Compound; Space group; System; Theory; Remark; Result
orthorhombic Ta2O5 (tantalum pentoxide); #65; Y replacing Ta, on 1 of 8 sublattice sites; PBEsol+SOC; doubtful: the moment doesn't fit the electron count, so bands are partly filled on this k-mesh; "total spin moment per cell 0.933 Bohr magnetons; largest atomic spin magnetic moment 0.191 Bohr magnetons; maximum absolute local orbital moment 0.002 Bohr magnetons"
orthorhombic ordered Hf0.5ZrTi0.5N; #38; O replacing N (next to 2 Hf, 2 Ti and 2 Zr), on 1 of 8 sublattice sites; r²SCAN; -; DOS within ~0.4 eV of EF 0.465 states/eV per atom